First-principles data

| compound | space group | theory | Reuss lower bound on the bulk modulus at T = 300 K from GGA-PBEsol [GPa] |
|---|---|---|---|
| Co5Mg2B4 | Fmmm | PBEsol, Reuss's bound at 300 K | 173.2 |